Crystal, Symmetry, Case, Method, Remark, Energy of formation [eV per atom], observed
CoFe2Ge, "F-43m, #216", -, DFT-PBEsol, -, -0.2, -
Sb2SSeTe, Cm, "sheet, 1 layer", SCAN+rVV10, doubtful: it includes the strain energy of another functional's geometry, -0.1, -
HfSb3, "Cmcm, #63", -, SCAN, doubtful: it includes the strain energy of another functional's geometry, -0.3, -
CdCuAgSiTe4, "I-4, #82", -, OFR2, doubtful: it includes the strain energy of another functional's geometry, -0.2, -
Co2Cu5, C2/m, -, hybrid DFT (HSE06), doubtful: it includes the strain energy of another functional's geometry, 0.1, -
Cr5Sc, "C2/m, #12", -, DFT (r2SCAN), -, 0.5, -
Mo2Ta5, "C2/m, #12", -, DFT (r2SCAN), -, -0.1, -
GeSb2Te4 (GST124), "Pbam, #55", -, r2SCAN+rVV10, -, 0.0, "GeSb2Te4 (layered tetradymite-like, R-3m): formation enthalpy = -79.14 kJ/mol (298 K, silver-saturated, extrapolated from 455-505 K, EMF of galvanic cells)"
Rb2PbO3, Pnma, -, DFT (LDA), doubtful: it includes the strain energy of another functional's geometry, -1.5, -
CuAg5, "P4/mmm, #123", -, PET-OMat-S (machine-learned potential), -, 0.0, -
In4AgCu3Zr2Hf2Mg4, "Cmm2, #35", -, DFT (r2SCAN), -, -0.1, -
VInMgCl6, "P312, #149", -, r2SCAN+rVV10, -, -1.7, -